formula, space group, system, functional, remark, result
AgSc6Te2, P-62m, -, rMS-RPBEl, -, "near-Fermi-level density of states (DOS, window half-width ≈ 0.2 eV) 1.030 states/eV per atom"
(311) Cu3Au-type CrPt3 surface, -, 4.7 Å film, HISS, -, "near-Fermi-level density of states (DOS, window half-width ≈ 0.2 eV) 0.367 states/eV per atom; spin polarization ratio near the Fermi energy 25.61 %"
InLa4Zn2, R-3m, -, HSE03, -, "near-Fermi-level density of states (DOS, window half-width ≈ 0.2 eV) 0.916 states/eV per atom"
(11-20) NSnTi2 surface, R3m, 9.2 Å film, DFT (LDA), -, "near-Fermi-level density of states (DOS, window half-width ≈ 0.2 eV) 0.646 states/eV per atom"
CuZn2Al, -, "(100) film, about 9 Å thick (on the ordered crystal's own axes), with Ga for the outermost Al", DFT-r2SCAN, doubtful, "near-Fermi-level density of states (DOS, window half-width ≈ 0.2 eV) 0.287 states/eV per atom"
(110) Hf5Rh4Ru surface, P4/mmm, 9.3 Å film, DFT-r2SCAN, -, "near-Fermi-level density of states (DOS, window half-width ≈ 0.2 eV) 0.522 states/eV per atom"
(001) Au6Pd2Ta surface, C2/m, 12.2 Å film, DFT-PBEsol, doubtful, "near-Fermi-level density of states (DOS, window half-width ≈ 0.2 eV) 0.596 states/eV per atom"
TiPt2Ga, P63/mmc, "(10-10) surface, 10.9 Å film", TASK, -, "near-Fermi-level density of states (DOS, window half-width ≈ 0.2 eV) 0.507 states/eV per atom"
MgScCu2, P63/mmc, -, DFT-HSE06, -, "near-Fermi-level density of states (DOS, window half-width ≈ 0.2 eV) 0.581 states/eV per atom"
AlCu3, P3m1, -, DFT-HSE06, -, "near-Fermi-level density of states (DOS, window half-width ≈ 0.2 eV) 0.240 states/eV per atom"
AgCuS6, C2/m, -, DFT (LDA), -, "near-Fermi-level density of states (DOS, window half-width ≈ 0.2 eV) 0.344 states/eV per atom"
(110) BaMg3 surface, Fm-3m, 5.5 Å film, DFT-HSE06, doubtful, "near-Fermi-level density of states (DOS, window half-width ≈ 0.2 eV) 0.760 states/eV per atom"
(100) AsNpS surface, P4/nmm, 3.8 Å film, DFT-PBEsol, -, "near-Fermi-level density of states (DOS, window half-width ≈ 0.2 eV) 2.582 states/eV per atom; spin polarization ratio near the Fermi energy 96.42 %; maximum spin magnetic moment on a single atom 3.321 Bohr magnetons"
ScPd, -, "(110) film, about 9 Å thick", mBEEF, -, "near-Fermi-level density of states (DOS, window half-width ≈ 0.2 eV) 0.775 states/eV per atom"
(110) BaLa2Zn3 surface, P4/mmm, 10.7 Å film, DFT-r2SCAN, doubtful, "near-Fermi-level density of states (DOS, window half-width ≈ 0.2 eV) 0.780 states/eV per atom"
(11-20) NSc2Sn surface, R-3m, 8.2 Å film, optB88-vdW, -, "near-Fermi-level density of states (DOS, window half-width ≈ 0.2 eV) 0.557 states/eV per atom"
(100) Al3Pd surface, Pnma, 13.4 Å film, DFT-PBEsol, doubtful, "near-Fermi-level density of states (DOS, window half-width ≈ 0.2 eV) 0.386 states/eV per atom"
(100) Au8Sn surface, I4/mmm, 8.8 Å film, DFT-HSE06, -, "near-Fermi-level density of states (DOS, window half-width ≈ 0.2 eV) 0.251 states/eV per atom"
La3RuSn, P21/m, -, DFT-PBEsol, -, "near-Fermi-level density of states (DOS, window half-width ≈ 0.2 eV) 0.815 states/eV per atom; Hill shear modulus 16.91 GPa; Hill-averaged Young's modulus 45.31 GPa; Poisson's ratio (Voigt–Reuss–Hill average) 0.339; longitudinal sound velocity vl (polycrystalline) 3.049 km/s; vt (polycrystal) 1.503 km/s"
(100) O8Rb surface, C2/m, 14.0 Å film, DFT-r2SCAN, -, "near-Fermi-level density of states (DOS, window half-width ≈ 0.2 eV) 0.379 states/eV per atom"
Au4Ag5, I4/mmm, "(100) surface, 8.6 Å film", mBEEF, -, "near-Fermi-level density of states (DOS, window half-width ≈ 0.2 eV) 0.291 states/eV per atom"
NpOs2Si2, I4/mmm, -, DFT-PBEsol, -, "near-Fermi-level density of states (DOS, window half-width ≈ 0.2 eV) 2.087 states/eV per atom; spin polarization ratio near the Fermi energy 72.60 %; maximum spin magnetic moment on a single atom 3.256 Bohr magnetons"
CoPtSe4, P2/m, "sheet, 3 layers", DFT (LDA), -, "near-Fermi-level density of states (DOS, window half-width ≈ 0.2 eV) 0.584 states/eV per atom"
MnNiSn, F-43m, -, r²SCAN+rVV10, -, "near-Fermi-level density of states (DOS, window half-width ≈ 0.2 eV) 0.588 states/eV per atom; mean carrier speed at the Fermi energy 5.743 10⁵ m/s; spin polarization ratio near the Fermi energy -14.80 %; maximum spin magnetic moment on a single atom 3.885 Bohr magnetons"